Computed values

compound	space group	case	experiment	functional	remark	result
monoclinic W2Nb2S3Se5	Pm	-	-	r2SCAN	-	density of states within about 0.4 eV of the Fermi energy 0.384 states/eV per atom
rhombohedral cesium rhenium fluoride CsReF6(11-20) surface	R-3	thickness t = 8.0 Å	-	HISS	-	magnetic moment per atom 0.25 μ_B/atom
trigonal ordered In0.5Al0.5N	P3m1	neutral vacant nitrogen site (Va_N) (next to 3 Al and 1 In), 36-atom simulation cell, with respect to the elemental phases	-	MS0	-	formation enthalpy 4.05 eV
trigonal tantalum tin platinum selenide TaSn2PtSe8	P3m1	sulfur incorporated on the selenium sublattice (S_Se) (site 5 of 8), 1 out of 32	-	mBEEF	-	density of states within about 0.4 eV of the Fermi energy 0.187 states/eV per atom
tetragonal hafnium tantalum silicide Hf2TaSi2(100) surface	P4/mbm	thickness t = 13.6 Å	-	r2SCAN	-	specific surface energy 2.81 J/m²
orthorhombic Sc-Zr-Fe compound ScZr2Fe(001) surface	Pnma	thickness t = 8.5 Å	-	HSE03	doubtful: it includes the strain energy of another functional's geometry	specific surface energy 1.65 J/m²
tetragonal Sc-Pd-Au compound Sc5Pd2Au	I4/mcm	-	-	r2SCAN-L	-	density of states within about 0.4 eV of the Fermi energy 1.151 states/eV per atom
tetragonal Ga2Se2Te	I41md	silver incorporated on the gallium sublattice (Ag_Ga), 1 out of 12	-	r2SCAN	-	unit-cell parameter a 7.324 Å; unit-cell edge length c 10.92 Å; average distance from the dopant site to its 4 nearest neighbors 2.659 Å; volume change per atom 0.365 %
trigonal MoTiSe3Te	P3m1	neutral tellurium on the selenium site (Te_Se) (site 3 of 3), 24-atom supercell	-	HSE12s	-	density of states within about 0.4 eV of the Fermi energy 0.195 states/eV per atom
tetragonal Ru-Pt compound Ru5Pt4	I4/mmm	gold incorporated on the platinum sublattice (Au_Pt), 1 out of 12	-	HSE06	-	energy of substitution 1.23 eV
Ti8C3N2	C2/m	(110) surface, 5.1 Å film	-	r2SCAN+D3(BJ)-ATM	-	vacuum work function 3.44 eV
hexagonal niobium indium gallium boride Nb4InGaB2	P-6m2	lead incorporated on the indium sublattice (Pb_In), 1 out of 4	-	WC	-	density of states within about 0.4 eV of the Fermi energy 0.350 states/eV per atom
monoclinic Au-Cu-Ni-Sn compound AuCuNi3Sn2	Cm	-	-	PBEsol	without LO-TO splitting	highest phonon wavenumber at q = 0 (without LO–TO splitting) 276 1/cm
ZrNb2MoN4	P3m1	neutral Zr vacancy, 32-atom cell, from the pure elements	-	r2SCAN	-	formation enthalpy 0.78 eV
tetragonal WSrO4	-	iridium incorporated on the tungsten sublattice (Ir_W), 1 out of 4	-	TASK	-	M_tot per cell 0.999 Bohr magnetons; largest on-site spin moment 0.451 Bohr magnetons
stannite ZnCu2SiS4	-	-	ZnCu2SiS4 (orthorhombic, wurtzite-derived, Pmn21): band gap = 3.04 eV	HSE06	-	calculated largest energy gap near the Fermi level 2.586 eV; calculated ε(lowest unoccupied) − ε(highest occupied) 2.586 eV
monoclinic MgCaAsO4F	C2/c	germanium incorporated on the arsenic sublattice (Ge_As), 1 out of 4	-	HSE03	-	calculated largest energy gap near the Fermi level 3.817 eV; calculated ε(lowest unoccupied) − ε(highest occupied) 2.112 eV; M_tot per cell 1 Bohr magnetons; largest on-site spin moment 0.450 Bohr magnetons
Ag2Pt2AlGa	Pm	-	-	r2SCAN	-	average bond length from Ag to its 12 closest atoms 2.878 Å; average bond length from Pt to its 12 closest atoms 2.816 Å
W3VS6Se2	Imm2	As substituting for S (next to 3 W), 1 in 12	-	rVV10	-	density of states within about 0.4 eV of the Fermi energy 0.512 states/eV per atom
tetragonal rubidium copper oxide RbCuO	I4/mmm	cadmium incorporated on the copper sublattice (Cd_Cu), 1 out of 12	-	B1WC	-	calculated largest energy gap near the Fermi level 0.959 eV; calculated ε(lowest unoccupied) − ε(highest occupied) 0.926 eV; M_tot per cell 0.998 Bohr magnetons; largest on-site spin moment 0.159 Bohr magnetons
tetragonal Al2PBi	I-42d	carbon incorporated on the phosphorus sublattice (C_P), 1 out of 8	-	HSE06	-	calculated largest energy gap near the Fermi level 1.201 eV; calculated ε(lowest unoccupied) − ε(highest occupied) 0.000 eV
monoclinic TiHf3Se6Te2	P2/m	neutral titanium on the tellurium site (Ti_Te), 24-atom supercell	-	HSE06+D3(BJ)	doubtful: a missing or small moment may come from starting with too little spin, or none	density of states within about 0.4 eV of the Fermi energy 0.363 states/eV per atom
TiAg2Ga	P4/mmm	-	-	r2SCAN	-	calculated electronic band gap 0.00 eV
cubic Ti-W-Mn compound TiW2Mn	F-43m	molybdenum incorporated on the manganese sublattice (Mo_Mn), 1 out of 8	-	r2SCAN	-	energy of substitution -0.29 eV
tetragonal Sr-Hg-In compound SrHg2In2(100) surface	I4/mmm	thickness t = 9.1 Å	-	PBEsol	doubtful	density of states within about 0.2 eV of the Fermi energy 0.529 states/eV per atom
orthorhombic Ta3Sr2Ba2NaO12	Fmmm	-	-	r2SCAN	doubtful	reciprocal of the direction-averaged inverse hole effective mass 1.127 m0
Fe3Pt2Ni5	P4/mmm	-	-	r2SCAN	-	bulk elastic modulus 208 GPa
rhombohedral Ge2MnTe4	R-3m	tin incorporated on the manganese sublattice (Sn_Mn), 1 out of 4	-	PBEsol+DMFT	-	largest screened d-shell local moment in the paramagnetic phase 3.658 Bohr magnetons; largest instantaneous d-shell moment m_inst 3.801 Bohr magnetons
MnNi5	P-62m	-	-	PBEsol	-	ΔE_f -0.02 eV atom⁻¹
tetragonal BiAg4Sb3O4S4	I4mm	-	-	r2SCAN+D3(BJ)	-	electron effective mass m* 0.27 m0
SrS3	-	(100) film, about 13 Å thick	-	PBEsol	-	ionisation energy 5.28 eV
orthorhombic Zr-Ag-Zn compound Zr2Ag4Zn3(001) surface	Fmmm	thickness t = 6.7 Å	-	TASK	-	density of states within about 0.2 eV of the Fermi energy 0.686 states/eV per atom